Calculated properties

At the r²SCAN level, a substitutional O impurity at the N site (O_N) (site 1 of 2) in Zr2NbCN2 (space group No. 44) (25% O-doped) shows a density of states within about 0.4 eV of the Fermi level of 0.386 states/eV per atom.
At the Stillinger-Weber (force field) level, the (110) surface of zinc-blende CdS (space group F-43m) (18.5 Å film) shows a surface energy of 0.92 J/m².
According to vdW-DF-C09, a substitutional Mo impurity at the W site (Mo_W) in NbWSSe3 (space group No. 156) (substituted fraction x = 1/4) (remark: doubtful: it includes the strain energy of another functional's geometry) has a substitution energy of -0.49 eV.
At the r²SCAN level, the (100) surface of ScTaO4 (scandium tantalate) (space group No. 65) (t_film = 10.0 Å) shows an ionization energy of 6.56 eV.
At the HSE06 level, the AlB3P2As2 (11-20) surface (space group No. 160) (t_film = 8.5 Å) shows an electron affinity of 4.44 eV.
According to LDA, a neutral Si vacancy (V_Si) (next to 3 Ge and 1 Si) in GeSi3 (space group No. 156) (36-site supercell, μ_Ge at the Ge-rich limit) has a formation energy of 2.60 eV.
According to LDA, Ge2Sb2Se5 (space group No. 164) (remark: doubtful: it includes the strain energy of another functional's geometry) has a formation energy of -0.23 eV per atom.
According to WC, a neutral Te vacancy (V_Te) in a sheet of Pt2STe (36-atom host supercell, chemical potentials taken from the elemental phases) (remark: doubtful: it includes the strain energy of another functional's geometry) has a formation energy of 1.05 eV.
According to LDA, a sheet of Ga2TeSe (space group No. 156) (3-layer slab) (remark: doubtful) has an ionization energy of 5.41 eV.
According to PBEsol, a neutral In vacancy in InGa2P3 (space group I-4m2) (30-atom cell) has a calculated widest gap near the Fermi level of 0.909 eV and a calculated gap between filled and empty levels of 0.000 eV.
At the PBE+D3(BJ) level, a substitutional N impurity at the O site (N_O) (next to 4 Pb) in PbSnO2 (space group No. 129) (6.25% N doping, +1.6% biaxial strain in the (001) plane) shows a net spin moment of the cell of 0.999 μB and a largest spin moment on one atom of 0.209 μB.
According to RPBE+D3, a neutral S antisite on the Cu site (S_Cu) in Li5CuO2S (space group No. 123) (36-atom host supercell) has a net spin moment of the cell of 1 μB and a largest spin moment on one atom of 0.281 μB.
According to RPBE, a neutral Si vacancy (next to 1 Nb and 3 Te) in ScSi2NbTe8 (space group Cm) (36-atom cell, from the pure elements) (remark: doubtful: it includes the strain energy of another functional's geometry) has a formation energy of 0.98 eV.
According to PW91, Zr4C3N (space group R-3m) has a density of states within about 0.4 eV of the Fermi level of 0.175 states/eV per atom.
According to PBE0+D3(BJ)-ATM, a neutral In vacancy in AlCu2InO4 (space group P-3m1) (32-atom cell) has a calculated widest gap near the Fermi level of 1.117 eV, a calculated gap between filled and empty levels of 0.000 eV, a net spin moment of the cell of 3 μB and a largest spin moment on one atom of 0.292 μB.
According to PBEsol, a neutral Br-on-Cl antisite (site 1 of 2) in Li5Cl4Br (space group I4/mmm) (50-atom cell, from the pure elements) has a formation energy of 0.45 eV.
At the BLYP level, the AuCuSn2 (010) surface (space group No. 44) (t_film = 15.7 Å) (remark: doubtful: it includes the strain energy of another functional's geometry) shows a surface energy of 0.38 J/m².
According to r²SCAN, SnGe3O8 (space group No. 5) has a formation energy of -1.67 eV per atom.
At the PBE level, a substitutional Ti impurity at the vanadium site (Ti_V) in Nb4VC2N3 (space group No. 187) (substituted fraction x = 1/4) shows a substitution energy of -0.10 eV.
At the HSEsol level, P substituting for Se in a sheet of MoSe2 (1 in 24) shows an ionization energy of 5.75 eV.
In the lab, BaTe (cubic, Fm-3m) shows an electron affinity of 1.43 eV (298 K). At the HSE06@PBE level, the (110) surface of rock-salt BaTe (space group Fm-3m) (12.5 Å film) shows an electron affinity of 2.36 eV.
According to PBE, the In2GaAs2Sb (11-20) surface (space group No. 156) (t_film = 4.4 Å) has an electron affinity of 3.73 eV.
According to PBE, TiPtSi (space group No. 216) has a lattice constant a of 5.899 Å, a density of 8.768 g/cm³, a mean distance to the nearest neighbour of 2.554 Å and a shortest distance between two atoms of 2.554 Å.
At the PBE level, a substitutional vanadium impurity at the Si site (site 1 of 2) in GeSi2N4 (space group No. 9) (substituted fraction x = 1/8) shows a net spin moment of the cell of 1 μB.